Simulation summary

MgHf₄N₅ (110) surface [I4/m], 10.0 Å film | HSE12s | density of states within about 0.2 eV of the Fermi level: 0.324 states/eV per atom